Crystal; System; Functional; Remark; Result
a-Ti0.53Al0.47O1.765; -; r2SCAN+rVV10; a learned potential made the glass; density 3.64 g/cm³
a-O0.6667Zr0.3333; interstitial aluminum (Al_i); HSE; "this method failed its lab check; a learned potential made the glass; the carrier often lies away from the defect"; standard deviation over sites of the transition level above valence band (+3/+2) 0.20 eV
a-Sn0.73Al0.27O1.865; -; r2SCAN+rVV10; a learned potential made the glass; "electronic dielectric constant 3.98; static dielectric constant 13.3"
a-Si0.8Zn0.12P0.08O1.92; -; r2SCAN+rVV10; "a learned potential made the glass; the cells have voids; this method failed its lab check; its conductivities tend to be low"; "Allen-Feldman thermal conductivity at 300 K 0.797 W/(m K); thermal diffusivity at 300 K 0.474 mm²/s"